CdTl4P4S (space group R3m) / DFT (r2SCAN) / lowest optical phonon at the zone centre (negative if imaginary) 25.29 cm⁻¹
Ge2S3Se (space group Pm), -2% biaxial strain in the (100) plane / DFT (LDA) / volume 19.0 Å³ per atom